Simulation summary

Formula & Space group & Case & Theory & Result \\
\hline
Mg2SnGeO6 & R3 & - & MACE-MPA-0 (machine-learned potential) & compression modulus 174 GPa \\
orthorhombic magnesium silicon nitride & Pna2$_1$ & (010) in-plane biaxial strain of -1% & DFT-r2SCAN & effective mass of electrons 0.37 m₀ \\